Q: What does ωB97X-D3(BJ) give for the gas-phase ligand exchange Ni(CH2CHCH2)Cp + SiH3N(CH3)2 → Ni(N(CH3)2)Cp + SiH3CH2CHCH2?
A: The Ni-C distance (reacting bond in the first reactant) is 1.94 Å, the Ni-C Mayer bond order (reacting bond in the first reactant) is 1.96, the Hirshfeld charge on the Ni in the first reactant is 0.10 e, the Si-N distance (reacting bond in the second reactant) is 1.72 Å, the Si-N Mayer bond order (reacting bond in the second reactant) is 1.11 and the Hirshfeld charge on the Si in the second reactant is 0.34 e.